compound & symmetry & method & electron effective mass [m₀] \\
\hline
orthorhombic TlPbPO4 & Pnma, No. 62 & r2SCAN & 0.95 \\
orthorhombic thallium gallium fluoride TlGaF6 & Pmmm, No. 47 & r2SCAN & 0.47 \\
rhombohedral Pb3(AsO4)Br3 & R3m, No. 160 & r2SCAN & 1.35 \\
tetragonal lithium thallium indium chloride LiTl2InCl6 & I4/m, No. 87 & r2SCAN+rVV10 & 0.79 \\
orthorhombic SrBiO2Cl & Cmcm, No. 63 & r2SCAN+rVV10 & 0.70 \\
trigonal rubidium titanium fluoride Rb2TiF6 & P-3m1, No. 164 & r2SCAN+rVV10 & 38.71 \\
cubic Pb2ZnTeO6 & Fm-3m, No. 225 & r2SCAN+rVV10 & 0.32 \\
trigonal indium tin fluoride InSnF3 & P-3, No. 147 & r2SCAN & 1.00 \\